DFT results

Within HSE06, a (011)-oriented surface of ordered Sr1.5Ca0.5Ge (space group Ibam) (terminated by Ge over Sr, from the bulk band edges) is found to have an EA of 2.83 eV.
Within r2SCAN+rVV10 with HSE06 band edges, an As antisite on the Se site (As_Se) in AgGa2AsSe2 (space group I-4m2) (under the most favorable growth conditions for the defect) (remark: further charges may be stable) is found to have a formation energy in the 0 charge state with the Fermi level at the valence band maximum of 0.45 eV and a formation energy in the -1 charge state with the Fermi level at the valence band maximum of 1.29 eV.
A self-trapped hole (STH) in Cs2RbInP2 (space group Ibam) was studied in r2SCAN+rVV10 (remark: no self-trapped carrier was found), where its trapping energy E_trap equals 0.00 eV.
Nb on Zr's site next to Si on Zr's site in monoclinic ZrO2 (space group P21/c) was studied in HSE06 (remark: some electrons of Si_Zr(-2) may be the host's own), where its pairing energy for n-type limit, E_F = E_c (isolated defects minus complex) equals -0.17 eV.
The (110) surface of CuFeS2 (space group I-42d) (ending in CuFeS2 over CuFeS2) was studied in r²SCAN, where its outward displacement of the outermost Cu atoms relative to the slab centre equals -0.56 angstrom and its outward displacement of the outermost Fe atoms relative to the slab centre equals -0.87 angstrom.
Within r²SCAN, a (12-32)-oriented surface of Ba3LaInO6 (space group R-3c) (terminated by half a plane of La2O2 over O, Ba and 2 O) is found to have an energy of filled surface states above the top of the valence band of 0.10 eV, a depth of empty surface states below the conduction band minimum of 0.64 eV and an isotropic surface stress f (tensile positive) of 0.5 N/m.
Within r²SCAN, Na hopping between interstitial positions in rhombohedral lithium metatantalate (q=+1) (remark: this method missed its lab check) is found to have a 3D migration barrier of 2.26 eV.
A C substitutional on O (C_O) in orthorhombic aluminium molybdate (defect on 8d at 0.02, 0.18, 0.42, under the growth conditions where it forms most easily) was studied in r2SCAN with HSE06 band edges (remark: further charges may be stable), where its formation energy in the +3 charge state with the Fermi level at the valence band maximum equals -1.11 eV, its formation energy in the +2 charge state with the Fermi level at the valence band maximum equals 0.53 eV, its formation energy in the +1 charge state with the Fermi level at the valence band maximum equals 2.50 eV, its formation energy in the 0 charge state with the Fermi level at the valence band maximum equals 6.02 eV, its formation energy in the -1 charge state with the Fermi level at the valence band maximum equals 9.41 eV and its formation energy in the -2 charge state with the Fermi level at the valence band maximum equals 14.23 eV.